- acac* + CH3OH* → Hacac* + CH3O* on Rh(111), Hacac: acetylacetone (enol), acac: acetylacetonate: RPBE//rev-vdW-DF2 (remark: a lower minimum lies just before the saddle) ETS − EIS, with the reactants adsorbed separately as the initial state 0.47 eV